Zn₁₆Be₁₆OTe₃₁ in Imm2, no. 44 was studied in HSEsol, where its calculated E_g (with SOC) equals 2.15 eV, its density equals 5.40 g/cm³ and its E_compound − E_competing phases equals 77 meV per atom.

Ca₁₆Ge₁₆PN₃₁ in C2, no. 5 was studied in r2SCANh, where its calculated E_g (with SOC) equals 3.93 eV, its density equals 4.40 g/cm³ and its E_compound − E_competing phases equals 55 meV per atom.

Within r2SCANh, Sr₂₄Sb₇(BO₃)₈As in P-3m1, no. 164 is found to have a calculated E_g (with SOC) of 2.91 eV, a density of 4.35 g/cm³ and an E_compound − E_competing phases of 1 meV per atom.

Sr₈Al₁₂PoO₂₄Se in P-43m, no. 215 was studied in HSE06, where its calculated E_g (with SOC) equals 3.03 eV, its density equals 3.43 g/cm³ and its E_compound − E_competing phases equals 4 meV per atom.

TiZn16Ge15As8P24 in P1 was studied in r2SCANh, where its calculated E_g (with SOC) equals 1.37 eV, its density equals 4.46 g/cm³ and its E_compound − E_competing phases equals 26 meV per atom.

Within r2SCANh, Ag24(AsO4)(PO4)7 in I23 is found to have a calculated E_g (with SOC) of 1.38 eV, a density of 6.43 g/cm³ and an E_compound − E_competing phases of 5 meV per atom.

ordered Cu₂Cd₀.₅Zn₀.₅SnS₄ in C2, no. 5 was studied in HSE06, where its calculated E_g (with SOC) equals 1.24 eV, its density equals 4.61 g/cm³ and its E_compound − E_competing phases equals 3 meV per atom.

Ca₇MgNb₁₆O₃₂ in Cm, no. 8 was studied in r2SCANh, where its calculated E_g (with SOC) equals 2.03 eV, its density equals 5.53 g/cm³ and its E_compound − E_competing phases equals 11 meV per atom.